## gaseous BHCl, name: chlorohydridoboron
binary-encounter-Bethe (BEB) theory on G0W0 levels//ωB97X-D3(BJ) results
remark: not checked against measurements
position of the maximum in the electron ionisation cross-section: 66 eV

## the aqueous cleavage of the Si-Ge bond of SiH2(OH)-GeH3 (a cluster model of SiGe) by acid hydrolysis with H3O⁺, 3 further explicit waters, etchant at 1 mol/L, direct path with no adduct
ωB97M-V/C-PCM//B3LYP-D4 results
remark: this method missed its lab check; probably too high, as the hydronium must stay beside the bond
free energy of the pre-reaction complex with respect to the isolated reactants at 25 °C: 37.7 kJ mol⁻¹
Gibbs free energy of the first transition state (Si–O formation, Si–Ge cleavage and H transfer) relative to the separated reactants at 25 °C: 148.0 kJ mol⁻¹
free energy at 25 °C of the bond-cleaved intermediate with a new group on the centre, relative to the isolated reactants: 131.6 kJ mol⁻¹
Gibbs energy ΔG of the post-reactive complex relative to the reactants at infinite separation (25 °C): -39.7 kJ mol⁻¹

## amorphous Ga-Zn-O with Ga:Zn = 2:1, Zn atom (bonded to 4 O; 2.79 Å from the defect) at interstitial H (charge -1; as a hydroxyl; nearest metals Ga at 2.4 Å, Ga at 2.4 Å, Ga at 2.7 Å, Zn at 2.8 Å and Ga at 3.1 Å)
r2SCAN results
remark: such values missed their lab check; a learned potential made the glass; metals trap two of the electrons; includes a lasting rearrangement of the glass
zinc-67 quadrupolar coupling C_Q: 30.8 MHz
electric-field-gradient (EFG) asymmetry η: 0.71

## the reaction CH3NC(CH3)N* → CH3NC(CH2)N* + H* on Al-terminated NiAl(100)
r2SCAN+rVV10//rev-vdW-DF2 results
remark: the same calculation in rev-vdW-DF2 missed its lab check
intrinsic activation energy of the surface step, from the adsorbed reactant: 1.25 eV

## α-quartz SiO2 (P3221), Al on Si's site next to interstitial Li, charge -1, spin 1/2, about C1 symmetry, nucleus: Li with 4 O at 1.83 to 1.96 Å, 1 Al at 2.56 Å and 1 Si at 2.62 Å, part of the defect, 3.45 Å from the atom with the most spin
HSE06 results
remark: this charge is never the stable one
smallest-magnitude principal value of the ⁷Li hyperfine tensor: 9.35 MHz
intermediate-magnitude principal value of the ⁷Li hyperfine tensor: 9.55 MHz
A(⁷Li) principal value (largest in magnitude): 14.2 MHz

## the reactant complex of the gas-phase protolysis Sc(Me-amd)Cp2 + HCl → ScCp2Cl + HMe-amd, singlet; HMe-amd: N,N'-dimethylacetamidine, Me-amd: N,N'-dimethylacetamidinate
ωB97X-D3(BJ) results
entropy with respect to the infinitely separated reactants (298 K, 1 bar): -160.7 J/(mol K)
net Hirshfeld charge on the first reactant moiety: 0.12 e

## InAlP₂ (P4̄m2), Na on the Al site
DD-RSH-CAM results
E(−/0) - E_VBM: 0.38 eV
E_CBM - E(−/0): 2.00 eV
E(2−/−) - E_VBM: 0.75 eV
E_CBM - E(2−/−): 1.62 eV

## the gas-phase abstraction Ga(C2H5)3 + CF3 → Ga(C2H4)(C2H5)2 + CHF3
transition-state theory with Eckart tunneling on ωB97M-V//ωB97X-D3(BJ) results
log10 k_HPL at 100 °C (k in cm³/molecule/s): -16.7
log10 k_HPL at 200 °C (k in cm³/molecule/s): -16.3
log10 k_HPL at 300 °C (k in cm³/molecule/s): -16.0
log10 k_HPL at 400 °C (k in cm³/molecule/s): -15.7

## Ir (Fm3̄m), Ge randomly substituted for Ir, N_defects/N_sites = 12.0/100
LDA on PBEsol geometries results
density of states at the Fermi level: 0.86 states/(eV atom)

## reaction CH₃NCH* → CH₂NCH* + H* on Si-terminated IrSi(011) (axes b < a < c) precovered with 7.6 Si per nm², simulation cell of 1.57 nm² in the surface plane
RPBE//rev-vdW-DF2 results
remark: the surface itself rearranges
intrinsic activation energy of the surface step, from the adsorbed reactant: 1.19 eV
activation energy of the reverse reaction from the separately adsorbed products: 0.83 eV
ΔE_a,app (covered − clean), with gas-phase reference states: -0.97 eV

## antipolar orthorhombic (Pbca) ZrO2 with Zn on 3.12% of the cation sites and compensating vacancies on 1.56% of the O sites, clamped to the polar phase's (001) plane at 0% biaxial strain, in its own lowest orientation, one quasi-random Zr31ZnO63 cell
r2SCAN+rVV10 results
volume per cation: 33.53 Å3
mean in-plane stress (tensile positive): -0.9 GPa

## amorphous SiOₓ with x = 1.75 (modelled as Si40O70), reaction Si-O + HBr → Si-Br + H-O of one molecule with one Si-O bond, at one 1.63 Å bond picked as typical, with the attacked Si bonded to 3 O and 1 Si, and the leaving O to 2 Si at an angle of 147° to the bond
transition-state theory on r2SCAN+rVV10 results
remark: not checked against measurements; the glass is a bond-switching model; may be several orders of magnitude too high; the attacked bond doesn't fully break; a higher saddle may lie on the way; no tunnelling or back reaction
base-10 logarithm of the unimolecular rate constant in s⁻¹ for reaction of the pre-reactive complex at 25 °C: 1.3
decadic logarithm of the rate in s⁻¹, normalised per bond, with the dissolved molecules in equilibrium with 1 bar of gas at 25 °C: -20.9

## EtSH adsorbed on bare tetragonal W2N(001), of the β-Mo2N type, intact molecule, surface coverage 0.68 nm^-2
r2SCAN+rVV10 results
remark: the surface is metastable, as it has a lower form; at best metastable, as a reacted form is lower in r2SCAN+rVV10
deformation energy of the substrate: 0.14 eV
adsorbate distortion energy: 0.04 eV
interaction energy of the deformed adsorbate and surface: -1.82 eV
nonlocal correlation contribution to the adsorption energy (dispersion): -0.40 eV

## m-ZrO₂ (111) slab in vacuum (P21/c, 6 cation layers), bare, Ge_Zr doping, 1 per 49 Å² cell, dopants in the topmost cation layer
r2SCAN+rVV10 results
remark: not checked against measurements; includes a lasting rearrangement of the host; the k-mesh can miss a band edge
ionisation potential of the dopant-side surface: 7.35 eV
ionization energy I of the face farther from the dopants: 6.95 eV
electron affinity (EA) at the face closest to the dopants: 3.31 eV
E_EA at the face opposite the dopant side: 2.91 eV
calculated energy gap (counting any surface states): 4.04 eV

## uncoated RuAl(110) substrate, ordered monolayer of the sulfonic acid C10H5F17O3S (R-SO3H → RSO3* + ½ H2, R = 1H,1H,2H,2H-perfluorodecyl), surface density 2.66 molecules per nm², 1 in each cell
optB88-vdW on rev-vdW-DF2 geometries results
remark: not checked against measurements; r2SCAN+rVV10's magnetism here may be an artefact; noisy by about 0.05 eV
substrate workfunction (WF) before SAM deposition: 4.91 eV

## bare Ti(0001), ordered monolayer of the carboxylic acid C13H26O2 (R-COOH → RCOO* + ½ H2, R = dodecyl), 3.85 molecules per nm², 2 per cell
optB88-vdW on rev-vdW-DF2 geometries results
remark: not checked against measurements; r2SCAN+rVV10's magnetism here may be an artefact; a carboxylate has bent over, and binds through its carbon too; without spin, though the layer may be magnetic
reaction energy per molecule relative to the uncoated surface and gas-phase molecules (negative = favorable): -6.35 eV